First-principles data

Formula  System  Method  Remark  Result
AlMe2Cl adsorbed on hydroxylated tetragonal SrTiO3(001), SrO-ended, with 3.3 OH that bridge two Sr and 3.3 lattice OH per nm²  adsorbed without dissociation, 0.83/nm²  rev-vdW-DF2//r²SCAN+rVV10  not checked against measurements; partly dissociated, with a bond stretched by over 18%; the real surface's reconstruction is left out; counts from the monomer, though the vapour can be largely dimers; the surface is metastable, as it has a lower form  adsorption energy E_ads (negative = exothermic) -2.70 eV
Ru(Me-amd)2(CO)2 adsorbed on Ru(10-11)  Me-amd: N,N'-dimethylacetamidinate  r²SCAN+rVV10//rev-vdW-DF2  the same calculation in rev-vdW-DF2 missed its lab check; some starts fell apart, so it may be short-lived  E_ads (negative if bound) -6.16 eV; formation energy referenced to solid Ru and gas-phase CH4, NH3, H2O and H2 8.76 eV
adsorbed HCl on bare Pt(111)  adsorbed without dissociation, 0.94/nm²  RPBE  the same calculation in r2SCAN+rVV10 missed its lab check; at best metastable, as a reacted form is lower in r2SCAN+rVV10  adsorption energy E_ads (negative = exothermic) -0.02 eV
AlCl adsorbate on a hydroxylated α-Al2O3(0001) surface with a bridging OH coverage of 15.3 per nm²  adsorbed without dissociation, 0.73/nm²  RPBE-D3//r²SCAN+rVV10  not checked against measurements; partly dissociated, with a bond stretched by over 18%  adsorption energy E_ads (negative = exothermic) -0.95 eV
2,2,6,6-tetramethyl-3,5-heptanedione (enol) adsorbed on bare Cu2O(111)  adsorbed without dissociation, 0.81/nm²  RPBE-D3//r²SCAN+rVV10  at best metastable, as a reacted form is lower in r2SCAN+rVV10  adsorption energy E_ads (negative = exothermic) -1.53 eV
vtms adsorbed on Al-terminated θ-CuAl2(001)  vtms: vinyltrimethylsilane, SiC5H12  rev-vdW-DF2  this method missed its lab check  E_ads (negative if bound) -1.48 eV; formation energy E_f with respect to gaseous CH4, SiH4 and H2 1.66 eV
HI adsorbed on Mo(110) precovered with 6.2 I per nm²  1.12 nm² cell  r²SCAN+rVV10//rev-vdW-DF2  the same calculation in rev-vdW-DF2 missed its lab check on clean surfaces  E_ads (negative if bound) -0.32 eV
SiH2Cl2 adsorbed on Si-terminated C54-TiSi2(111) precovered with 3.7 N(CH3)2 per nm²  1.36 nm² cell  RPBE//rev-vdW-DF2  the same calculation in rev-vdW-DF2 missed its lab check on clean surfaces; an adsorbed state may be short-lived; it may split as it lands  E_ads (negative if bound) 0.17 eV
SiH3(NiPr2) adsorbed on a freestanding MoS2 monolayer with one S vacancy per 16 top-layer S sites  adsorbed without dissociation, 0.72/nm²  rev-vdW-DF2//r²SCAN+rVV10  not checked against measurements  adsorption energy E_ads (negative = exothermic) -0.53 eV
PH3 adsorbed on Si(100)-(2×1) with one OH and one H per dimer, all OH on the same side of the row  adsorbed without dissociation, 0.85/nm²  r²SCAN+rVV10  not checked against measurements  adsorption energy E_ads (negative = exothermic) -0.32 eV
Ni(EtCp)2 adsorbed on Si-terminated NiSi2(111)  -  r²SCAN+rVV10//rev-vdW-DF2  the same calculation in rev-vdW-DF2 missed its lab check  E_ads (negative if bound) -1.45 eV; formation energy relative to Ni(s), CH4(g) and H2(g) 15.17 eV
PH3 on the bare (010) surface of orthorhombic NiSi (Pnma, b the shortest lattice parameter)  adsorbed without dissociation, 0.89/nm²  RPBE  not checked against measurements; the thin slab distorts; the surface is metastable, as it has a lower form; at best metastable, as a reacted form is lower in r2SCAN+rVV10  adsorption energy E_ads (negative = exothermic) -0.67 eV
SiH3Br adsorbed on Si-terminated Mo3Si(110)  -  RPBE//rev-vdW-DF2  the same calculation in rev-vdW-DF2 missed its lab check; some starts fell apart, so it may be short-lived  E_ads (negative if bound) -0.92 eV; formation energy E_f with respect to gaseous SiH4, HBr and H2 -1.60 eV
GaEt3 adsorbed on α-cristobalite SiO2(101) with 2.4 OSiMe3 and 2.4 OH per nm²  adsorbed without dissociation, 0.61/nm²  ωB97M-V//r²SCAN+rVV10  not checked against measurements; distant slab atoms move, so it may depend on the cell's size; one of several forms of this termination  adsorption energy E_ads (negative = exothermic) -0.76 eV
cyclo[CH(SiH3)CHCHCHCH] adsorbed on Sc/Si-terminated ScSi(010) (axes c < a < b)  -  optB88-vdW//rev-vdW-DF2  the same calculation in rev-vdW-DF2 missed its lab check; the program warned about an electronic state  E_ads (negative if bound) -2.24 eV; formation energy E_f with respect to gaseous SiH4, CH4 and H2 3.73 eV
NH3 adsorbed on fluorinated MgO(111), with 13.1 bridging F per nm²  coverage 1.09 per nm², intact  HSE06-D3//r²SCAN+rVV10  not checked against measurements  adsorption energy E_ads (negative = exothermic) -0.16 eV